Computed values

crystal; symmetry; case; theory; remark; result
V6Cr3MoAl2; I4mm, #107; -; r2SCAN-L; doubtful: it includes the strain energy of another functional's geometry; mixing energy relative to V3Cr2Al and V3Mo2Al in the P4/mmm structure 16.17 meV per atom
lanthanum lutetium oxide; P3m1, #156; (11-20)-oriented surface, slab thickness = 5.6 Å; PBEsol; -; ionization potential (IP) 3.95 eV
LaMnRhGe2; I-4m2, #119; neutral Mn-on-Rh antisite defect, vs. pure elements, 30 atoms/cell; PBEsol; -; E_form 1.18 eV
titanium trisulphide; -; neutral Ti-on-S antisite defect (4-fold site) in a sheet, supercell size: 32 atoms; HSE12s; doubtful; ionization potential (IP) 6.55 eV
Mg2HgZn2Se5; Cm, #8; neutral vacant Se site (next to 3 Hg and 1 Mg), vs. pure elements, 30 atoms/cell; SevenNet-l3i5 (machine-learned potential); -; E_form 1.64 eV
La2AsSe; P4/mmm, #123; -; PBEsol; -; density of electronic states g(E) within roughly 0.4 eV on either side of the Fermi level 0.387 states/eV per atom
La4H3F9; Cm, #8; -; PET-MAD-S 1.6 (machine-learned potential); -; atomic volume 13.5 Å³ per atom
La2BiO2; I4/mmm; Hf substituting for Bi, 20% Hf; r2SCAN; -; "avg. dopant–NN distance (20 neighbors) 3.889 angstrom; change in cell volume per atom 5.528 %"
Mg2IrCuO6; R3; -; HSE06; -; density of electronic states g(E) within roughly 0.4 eV on either side of the Fermi level 0.418 states/eV per atom
Ga2SiSe; I-42d, #122; -; PBEsol; -; incompressibility 62 GPa
Ag7Au2Cu; Pm, #6; -; PET-OMat-S (machine-learned potential); -; θD^el 171.8 K
Sn3GeS4Se4; Pm, #6; -; r2SCAN+D3(BJ); -; atomic volume 23.9 Å³ per atom
FePtCu; Imm2, #44; neutral vacant Pt site, supercell size: 27 atoms; r2SCAN; -; "density of electronic states g(E) within roughly 0.4 eV on either side of the Fermi level 0.496 states/eV per atom; spin polarisation of the electronic states near the Fermi level -43.36 %; total magnetization of the cell 31.34 μB; largest on-site spin moment 3.299 μB"
cinnabar-type HgSe; P3221; Si substituting for Se, 16.7% Si; r2SCAN+D3(BJ); -; "lattice parameter along the a axis 4.176 angstrom; c 9.759 angstrom; avg. dopant–NN distance (2 neighbors) 2.513 angstrom; change in cell volume per atom -4.547 %"
Ti4AlSb; -; (110) film, about 10 Å thick (on the ordered crystal's own axes), with Ta for the outermost Ti; r2SCAN; -; density of electronic states g(E) within roughly 0.2 eV on either side of the Fermi level 1.048 states/eV per atom
trigonal silver fulminate (AgNCO); R-3, #148; substitutional Gd impurity at the Ag site, doped with 8.33% gadolinium; HSE06; -; "calculated largest gap near EF 2.167 eV; calculated highest occupied to lowest unoccupied eigenvalue gap 1.532 eV; total magnetization of the cell 7 μB; largest on-site spin moment 6.884 μB"